monoclinic GeHf3O8 (space group P2/m, No. 10) | MACE-MPA-0 (machine-learned potential) | E − E(Pmmm ordering) -7.466 meV atom⁻¹
Fe2CoCu (space group P4/mmm) | BLYP (remark: doubtful: it includes the strain energy of another functional's geometry) | E − E(Pmmm ordering) -13.58 meV atom⁻¹